## Ti(HBr)(NH)Br on the mixed nitrogen/titanium-terminated TiN (100) surface
rev-vdW-DF2 results
Ti–N bond distance in the adsorbate: 1.83 Å
N–H bond distance in the adsorbate: 1.02 Å